When Sr4Pd5ZnP6 (C2/m) is calculated with r2SCAN meta-GGA, the E_form is -0.9 eV/atom.
When ZnAlSbTe (Pmm2) is calculated with HSE06 hybrid DFT, the E_form is -0.4 eV/atom.
When YMnGe (Pnma) is calculated with r2SCAN+rVV10, the E_form is -0.7 eV/atom.
When Ca2RhIrO6 (C2/m) is calculated with r2SCAN meta-GGA, the E_form is -1.9 eV/atom.
When La6Ir2O (P21/c) is calculated with r2SCAN meta-GGA, the E_form is -1.1 eV/atom.
We ran r2SCAN meta-GGA on PtAg7 (Fm-3m) and found that its E_form is 0.0 eV/atom.
We ran r2SCAN+rVV10 on GdSbTe3 (Pnma) and found that its E_form is -0.8 eV/atom.
We ran r2SCAN meta-GGA on ordered Sn0.25Ge0.75 (P-4m2) and found that its E_form is 0.0 eV/atom.
When Fe5Ni4 (I4/mmm) is calculated with r2SCAN meta-GGA, the E_form is 0.0 eV/atom.
Experimentally, ZnCr2O4 (Fd-3m) has a formation enthalpy of -1554 kJ/mol (298 K). When spinel ZnCr2O4 is calculated with r2SCAN meta-GGA, the E_form is -2.3 eV/atom.
We ran r2SCAN meta-GGA on Ti2NbBi (P42/mmc) and found that its E_form is -0.1 eV/atom.
We ran HSEsol on Al2SbP (P-4m2) and found that its E_form is -0.4 eV/atom.